DFT results

## the gas-phase reaction Sn(tBu)(NMe2)3 + NH3 → Sn(tBu)(NH2)(NMe2)2 + HNMe2
ωB97M(2)//PBE0-D3(BJ) results
remark: not checked against measurements; the barrier from the reactants' complex may be much higher
single-step enthalpy barrier at 298 K from separated reactants: 45.0 kJ mol⁻¹

## the product complex of the gas-phase protolysis Ir(CH2CHCH2)(CO)3 + HCOOH → Ir(HCOO)(CO)3 + CH3CHCH2, singlet
ωB97X-D3(BJ) results
entropy change from the isolated reactants at 298 K and 1 bar: -170.5 J/(mol K)
sum of Hirshfeld charges on the atoms of the first reactant: 0.28 e

## polar orthorhombic (Pca21) HfO2 with Sr on 3.12% of the cation sites and compensating vacancies on 1.56% of the O sites, stress-free, one quasi-random Hf31SrO63 cell
DFT (LDA) results
remark: not checked against measurements
lattice parameter a: 5.193 angstrom
lattice constant b: 4.982 angstrom
unit-cell parameter c: 5.020 angstrom

## dissociation of adsorbed SiI2OH into adsorbed SiIOH and adsorbed I on the Ru/Si-terminated (110) surface of CsCl-type RuSi
harmonic transition-state theory on RPBE//rev-vdW-DF2 results
log10 of the forward rate coefficient in s⁻¹ at 200 °C: 10.2
log10 of the forward rate coefficient in s⁻¹ at 300 °C: 10.6
log10 of the forward rate coefficient in s⁻¹ at 400 °C: 10.9
lg(k_rev/s⁻¹) at 300 °C, site-normalised, unit coverages: 9.8

## freestanding (011)-oriented HfO2 thin film 8 cation layers thick, cut from the ferroelectric orthorhombic Pca2_1 phase, polar axis ∥ c, 3 O_ads (peroxide)/37 Å² on each face
r2SCAN+rVV10 results
remark: not checked against measurements
eff. coordination no., cation layer 7 from the positive-polarization side: 6.7
eff. coordination no., cation layer 8 from the positive-polarization side: 7.2

## Yb-doped wurtzite GaN with Yb on 16.7% of cation sites, σ = 0, single SQS configuration, Ga40Yb8N48
r2SCAN+rVV10 results
CN_eff(Ga): 4.0
average length of bonds to Ga: 1.957 angstrom
CN_eff(Yb): 4.0
average length of bonds to Yb: 2.174 angstrom
CN_eff(N): 3.8
average length of bonds to N: 1.976 angstrom

## TMA precursor adsorbed on bare GaAs(110), coverage 0.74 × 10¹⁴ cm⁻², molecular state
RPBE-D3//r2SCAN+rVV10 results
remark: the same calculation in r2SCAN+rVV10 missed its lab check; counts from the monomer, though the vapour can be largely dimers
Ead (negative values indicate attraction to the surface): -0.94 eV

## In-doped wurtzite GaN with In on 33.3% of cation sites, (0001) layer biaxially strained by +3%, one Ga32In16N48 quasirandom cell, no configurational averaging
r2SCAN+rVV10 results
remark: not checked against measurements
longitudinal acoustic velocity along c (open circuit): 6.79 km/s

## Sb diffusion along the Σ5 (310)[001] symmetric tilt grain boundary in fcc Cu
RPBE results
remark: the same calculation in r2SCAN missed its lab check
energy of Sb in the substitutional position above its ground-state configuration there: 0.00 eV
excess energy of the Sb_Cu–V_Cu defect complex over the most favorable Sb state there: 0.23 eV
relative stability of the Sb interstitial/interstitialcy (energy above the lowest-energy Sb state there): 0.25 eV

## uncovered W(110) surface, reaction WCl4* → WCl3* + Cl* (further dissociation; following WCl5 → WCl4* + Cl*; the grafted W is bonded to four W of the surface), 1.13 nm² surface cell
RPBE//r2SCAN+rVV10 results
remark: not checked against measurements; other bonds change too
reverse barrier: 1.58 eV

## O-covered Ir(111) (0.25 ML, fcc sites, 2×2), surface Ir atom (bonded to 9 Ir, and to O of the adsorbate; 1.2 Å below the adsorbate-free surface's top heavy atom; one of 2 alike) beside intact adsorbed CF3COOH, at a coverage of 0.98/nm²
PBEsol ΔSCF on r2SCAN+rVV10 geometries results
remark: its lab check passed, but had no case like this; at best metastable, as a reacted form is lower; a bond of the surface opens
BE(Ir 4f7/2) relative to the Fermi edge with single-line experimental calibration: 60.71 eV
Ir 4f7/2 binding energy shift relative to the substrate peak: -0.10 eV

## amorphous multicomponent oxide with In, Ga and Zn cations in a mole ratio of 2:1:1, In atom (bonded to 5 O; 3.76 Å from the defect) at an O vacancy holding two H (charge 0; as two H on metals; the missing O was bonded to 1 In, 1 Ga and 2 Zn; nearest metals In at 1.9 Å, Ga at 2.0 Å, Zn at 2.1 Å, Zn at 2.2 Å and Zn at 3.6 Å)
DFT-r2SCAN results
remark: not checked against measurements; a learned potential made the glass; with the core hole its sign may differ
In 1s binding energy shift in the initial-state approximation, relative to the In mean in the pristine film: 0.38 eV
initial-state indium 1s core-electron binding energy minus that of the same atom without the defect: 0.14 eV